According to r2SCAN+rVV10, Hg4BiSe2Cl5 [No. 14] has a lowest optical phonon frequency at Γ of 20 cm-1 and a highest Γ-point phonon frequency including LO–TO splitting of 297 cm-1. According to DD-r2SCANH with spin-orbit coupling, Cs2I3HF2 [No. 12] has a calculated band-gap energy of 3.7 eV. At the r2SCAN level, CaGeP2S6 [No. 4] shows a ρ of 2.69 g cm⁻³, a signed distance to the hull of all other phases (positive above) of 37 meV per atom and a cohesive energy of the solid of 3.79 eV atom⁻¹. According to PBEsol, BaCdC4 [Fmmm] has a total magnetic moment per atom of 0.0 μ_B/atom. According to r2SCAN, NbBO4 [No. 141] has a TDDFT absorption depth at 30.4 nm of 9.9 nm, a TDDFT absorption depth at 58.4 nm of 6.1 nm, a R(30.4 nm) from TDDFT of 1.61 % and a R(58.4 nm) from TDDFT of 12.3 %. At the r2SCAN+rVV10 level, TaSeS [P-3m1] shows an atomic volume of 21 A^3/atom. According to r2SCAN+rVV10, NiFeP4 [No. 10] (remark: the magnetic order is undecided) has a total magnetic moment per atom of 0.0 μ_B/atom. At the r2SCAN level, ZnNiLi [No. 65] shows a ρ of 6.03 g cm⁻³, a signed distance to the hull of all other phases (positive above) of 41 meV per atom, a cohesive energy of the solid of 2.71 eV atom⁻¹ and a total density of states (TDOS) at EF of 0.29 per eV per atom.